Calculated properties

La2Ni3AlGe4 (No. 115), gallium-for-germanium substitution (site 1 of 3), 12.5% Ga | HISS | electronic density of states near the Fermi level (within about 0.4 eV) 0.292 states/eV per atom
TaNbSn (No. 107), neutral vacant tantalum site, 27-atom cell | HSE | electronic density of states near the Fermi level (within about 0.4 eV) 0.417 states/eV per atom
Rb2SbF5 (Cmcm), (001) surface, 10.2 Å film | HSE | computed electronic band gap 5.28 eV
TaVN (No. 156), neutral vacant vanadium site, 27-atom cell | HSEsol | electronic density of states near the Fermi level (within about 0.4 eV) 0.373 states/eV per atom
HfFe4Ge6 (No. 121) | GGA-PBEsol (remark: doubtful) | directional harmonic mean hole mass ⟨1/mh*⟩⁻¹ 1.531 m_0
Zr2CoGe (No. 11) | MACE-MPA-0 (machine-learned potential) | Hill shear modulus 42.97 GPa | Young's modulus E in the Hill approximation 115.6 GPa | Hill-averaged Poisson ratio 0.345 | aggregate compressional wave velocity VP 5.015 km/s | polycrystalline shear wave velocity 2.438 km/s | ΘD (elastic) 311.0 K
La2AuGe (P4/mmm) | GGA-PBEsol | unit cell dimension a 3.643 angstrom | unit-cell parameter c 7.645 angstrom
Ga2NP (R3m) | BEEF-vdW | computed energy separation between the highest filled and lowest empty states 0.000 eV
VRh2Ga (No. 139), (100) facet, 5.9 Å film | GGA-PBEsol | electronic density of states near the Fermi level (within about 0.2 eV) 1.133 states/eV per atom | spin polarization around the Fermi energy 29.65 % | maximum site-projected spin moment 1.266 μB
BaSbSe2F (No. 14) | rev-vdW-DF2 | computed electronic band gap 1.18 eV
La2Ni2AsP (P-6m2), (11-20) surface, 6.1 Å film | PET-OMat-S (machine-learned potential) | surface energy σ 1.23 J/m²
CaNi4Sn2 (No. 140), (101) facet, 8.1 Å film | HSEsol | computed electronic band gap 0.00 eV
La6Sn3O2 (No. 139), (101) facet, 14.3 Å film | WC (remark: doubtful: it includes the strain energy of another functional's geometry) | surface energy σ 0.83 J/m²
LaY5As6 (C2/m) | r²SCAN | electronic density of states near the Fermi level (within about 0.4 eV) 0.079 states/eV per atom
LiCrSe2 (R-3m) | PBEsol+U | total magnetic moment per atom 0.75 μ_B/atom
Ti5FeN6 (C2/m), neutral N vacancy (site 2 of 2), 36-atom cell, from the pure elements | GGA-PBEsol (remark: not the ground state) | energy of formation 2.20 eV